Simulation summary

[r²SCAN+rVV10] a shorted capacitor of wurtzite Al0.67Sc0.33N (0001) between Ti-ended TiN(111) electrodes, 8 cation planes thick, ordered alloy with zigzag chains of the rarer cation, rock-salt TiN strained to fit the film, abrupt single-domain model, with Hf in place of all the outermost cations at its top interface, polarized away from the top interface, at the interface that the polarization points toward (remark: not checked against measurements; the electrode is strained by up to 5.6%): vertical distance between the outermost film cations and the electrode's surface plane = 2.61 angstrom, first-layer buckling of the electrode = 0.21 angstrom, areal Bader charge density of the nearer half of the electrode = -0.09 e/nm², Bader atomic charge averaged over the film's outermost N atoms = -2.23 e, signed distance from the film's outermost cation plane to its outermost nitrogen atom (outward positive) = -0.51 angstrom
[r²SCAN+rVV10] ferroelectric o-phase (Pca21) ZrO₂ (001) layer between two grounded Mo (110) contacts, 8 cation planes thick, bcc Mo strained to fit the film, abrupt single-domain model, polarization counted from cubic fluorite, with 1/2 O added and 1/2 H added for each outermost cation at its top interface, polarized toward the top interface, at the interface that the polarization points away from (remark: not checked against measurements): vertical distance between the outermost film cations and the electrode's surface plane = 2.79 angstrom, first-layer buckling of the electrode = 0.29 angstrom, areal Bader charge density of the nearer half of the electrode = 3.03 e/nm², Bader atomic charge averaged over the film's outermost O atoms = -1.25 e, signed distance from the film's outermost cation plane to its outermost oxygen atom (outward positive) = 1.50 angstrom
[r²SCAN+rVV10] a shorted capacitor of polar (Pca21) Hf0.5Zr0.5O2 (111) between Pt(111) electrodes, 6 cation planes thick, ordered alloy, fcc Pt strained to fit the film, abrupt single-domain model, polarization counted from cubic fluorite, with Y in place of all the outermost cations and 1/2 O removed for each outermost cation at its top interface, polarized away from the top interface, at the interface that the polarization points toward (remark: not checked against measurements): vertical distance between the outermost film cations and the electrode's surface plane = 2.78 angstrom, first-layer buckling of the electrode = 0.32 angstrom, areal Bader charge density of the nearer half of the electrode = -1.38 e/nm², Bader atomic charge averaged over the film's outermost O atoms = -1.22 e, signed distance from the film's outermost cation plane to its outermost oxygen atom (outward positive) = 0.85 angstrom
[r²SCAN+rVV10] ferroelectric o-phase (Pca21) Hf₀.₅Zr₀.₅O₂ (001) layer between two grounded W (110) contacts, 8 cation planes thick, ordered alloy, bcc W strained to fit the film, single domain, polarization counted from cubic fluorite, with Ga in place of all the outermost cations and 1/2 O removed for each outermost cation at its top interface, polarized toward the top interface, at the interface that the polarization points away from (remark: not checked against measurements; an interface reacted): vertical distance between the outermost film cations and the electrode's surface plane = 2.80 angstrom, first-layer buckling of the electrode = 0.25 angstrom, areal Bader charge density of the nearer half of the electrode = 3.26 e/nm², Bader atomic charge averaged over the film's outermost O atoms = -1.26 e, signed distance from the film's outermost cation plane to its outermost oxygen atom (outward positive) = 1.48 angstrom
[r²SCAN+rVV10] ferroelectric o-phase (Pca21) Hf₀.₅Zr₀.₅O₂ (001) layer between two grounded Mo (110) contacts, 8 cation planes thick, ordered alloy, bcc Mo strained to fit the film, abrupt single-domain model, polarization counted from cubic fluorite, with Al in place of the metal of the electrode's first plane at its top interface, polarized toward the top interface, at the interface that the polarization points away from (remark: not checked against measurements): vertical distance between the outermost film cations and the electrode's surface plane = 2.76 angstrom, first-layer buckling of the electrode = 0.27 angstrom, areal Bader charge density of the nearer half of the electrode = 2.97 e/nm², Bader atomic charge averaged over the film's outermost O atoms = -1.25 e, signed distance from the film's outermost cation plane to its outermost oxygen atom (outward positive) = 1.46 angstrom
[r²SCAN+rVV10] ferroelectric o-phase (Pca21) Hf₀.₅Zr₀.₅O₂ (111) layer between two grounded Ru (0001) contacts, 6 cation planes thick, ordered alloy, hcp Ru strained to fit the film, abrupt single-domain model, polarization counted from cubic fluorite, with V in place of all the outermost cations and 1/2 O added for each outermost cation at its top interface, polarized toward the top interface, at the interface that the polarization points away from (remark: not checked against measurements; the film became distorted at an interface): vertical distance between the outermost film cations and the electrode's surface plane = 2.90 angstrom, first-layer buckling of the electrode = 0.16 angstrom, areal Bader charge density of the nearer half of the electrode = 1.48 e/nm², Bader atomic charge averaged over the film's outermost O atoms = -1.24 e, signed distance from the film's outermost cation plane to its outermost oxygen atom (outward positive) = 1.00 angstrom
[r²SCAN+rVV10] ferroelectric o-phase (Pca21) Hf₀.₅Zr₀.₅O₂ (001) layer between two grounded O-terminated RuO₂ (100) contacts, 8 cation planes thick, ordered alloy, rutile RuO2 strained to fit the film, abrupt single-domain model, polarization counted from cubic fluorite, with 1/2 H added for each outermost cation at its top interface, polarized toward the top interface, at the interface that the polarization points toward (remark: not checked against measurements; an electrode reconstructed; the film reconstructed here): vertical distance between the outermost film cations and the electrode's surface plane = 1.42 angstrom, first-layer buckling of the electrode = 0.35 angstrom, areal Bader charge density of the nearer half of the electrode = -4.32 e/nm², Bader atomic charge averaged over the film's outermost H atoms = 0.65 e, Bader atomic charge averaged over the film's outermost O atoms = -1.23 e, signed distance from the film's outermost cation plane to its outermost hydrogen atom (outward positive) = 1.95 angstrom
[r²SCAN+rVV10] wurtzite Al₀.₈₆B₀.₁₄N(0001) film sandwiched between two Cu(111) electrodes under short-circuit boundary conditions, 8-cation-plane film with zigzag chains of the minority cation, fcc Cu strained to the film lattice, abrupt single-domain model, at the interface P points to (remark: not checked against measurements; the electrode is strained by up to 6.1%): vertical distance between the outermost film cations and the electrode's surface plane = 2.34 angstrom, first-layer buckling of the electrode = 0.13 angstrom, areal Bader charge density of the nearer half of the electrode = -4.67 e/nm², Bader atomic charge averaged over the film's outermost N atoms = -2.37 e, signed distance from the film's outermost cation plane to its outermost nitrogen atom (outward positive) = -0.51 angstrom